Computed values

Crystal & Symmetry & Case & Theory & Remark & Result & measured \\
\hline
alpha-Al2O3 & R-3c & - & DFT-PBE & - & lattice constant a 4.809 Å; cell length c 13.12 Å; ρ 3.865 g/cm³; mean nearest-neighbour distance 1.874 Å; min. internuclear distance 1.874 Å & a = 4.76, c = 12.99 Å (corundum, room temperature or extrapolated to static limit), density = 4 g/cm³ (corundum, ruby) \\
In7GaN8 & P3m1 & neutral In vacancy (site 1 of 7), 48-atom cell & PBE+D3 & - & total spin moment per cell 3.009 μ_B; max. atomic spin moment m_s 0.644 μ_B & - \\
PdMnTe2 & P-3m1 & (10-10) facet, thickness t = 14.3 Å & DFT-PBEsol & - & surface energy σ 0.55 J m-2 & - \\
calcite-type ferric borate & - & - & DFT-PBEsol & not the ground state & spin polarisation in the vicinity of the Fermi level -41.11 %; max. atomic spin moment m_s 3.848 μ_B & ordered moment = 4.7 μB (for Fe, 77 K) \\